Calculated properties

Q: What does r²SCAN (VASP, on a learned potential's structure) give for the a-SiO$_2$ model A O diffusion path O→Si⁴⁺→O (site 140, θ(Si-O-Si) = 174° and 145°)?
A: The energy change ΔE of the diffusion jump is 0.292 eV and the energy barrier for the hop is 1.85 eV.

Task: estimate the ωB97M-V (Psi4) result for the insertion of AlBr into H3C-SiH3.
Answer: insertion barrier ΔE‡ 185.07 kJ/mol, reaction energy ΔE -54.50 kJ/mol and singlet–triplet splitting of the attacking species 308.42 kJ/mol

Task: estimate the a tunnelling model on r²SCAN (VASP, relaxed) result for the amorphous Ti$_{0.62}$(Si,Ge)0.38 contact to Si$_{0.5}$Ge$_{0.5}$ with Ge replaced by S in the film (sample 3, site 8, neighbours: 9 Ti).
Answer: log10 of the specific contact resistivity in Ω·cm² -8.97

Q: What does PET-OMATPES (a learned potential) give for the 2-fold supercell of a Σ5(210) boundary in cobalt with C occupying interstice 1 and P replacing the tightly packed host atom?
A: The segregation energy per defect is -0.818 eV, the grain boundary excess energy is 0.562 J/m² and the excess volume ΔV/A is 0.646 Å.